Simulation summary

[HSE06] V_O near the HfO2/GaAs(110) interface, 5.4 Å into the amorphous HfO2 from interface 1, the upper (110) face of GaAs against HfO2, at a site bonded to 3 Hf, Fermi level at the VBM of GaAs, against O2 molecules (remark: one site in one model; not converged with the cell's size; a lower structure may be missing; not checked against measurements): formation energy for a defect charge of +2 = 4.29 eV
[PBEsol ΔSCF on r²SCAN+rVV10 geometries] clean GaN(10-10) slab, O atom (bonded to H and C; donating an H bond to N) of intact adsorbed hexafluoroacetylacetone (enol), θ = 1.01 nm⁻² (remark: its lab check passed, but had no case like this; at best metastable, as a reacted form is lower): O 1s BE (vs. E_vac of the adsorbate-free surface, one-point calibration to experiment) = 536.57 eV